DFT results

crystal & space group & theory & result \\
\hline
SrCoAs$_{2}$O$_{7}$ & P2$_{1}$/c & r²SCAN+U & m$_{h}$* (12° from a) 22 m_e \\
TaPd$_{8}$Zn$_{2}$ & C2/m & r2SCAN meta-GGA & distance between the nearest palladium and zinc atoms 2.60 Å; distance between the nearest tantalum and palladium atoms 2.68 Å \\
TiNb$_{4}$Mo$_{3}$ & Pmmm & r2SCAN meta-GGA & unscreened Drude plasma frequency ħω_p 5.97 eV; minimum unscreened ħω_p over polarizations 4.97 eV; ħω of the lowest plasmon 10.85 eV; localized surface plasmon resonance quality factor −ε$_{1}$/ε$_{2}$ at 633 nm 0.16; solar absorptivity of the opaque material 32 %; visible transmittance T$_{vis}$ at a film thickness of 10 nm 18 % \\
WCr3 & Fm-3m & r2SCAN meta-GGA & stiffness coefficient c$_{11}$ 398 GPa; stiffness coefficient c$_{12}$ 61.3 GPa; stiffness coefficient c$_{44}$ 111 GPa \\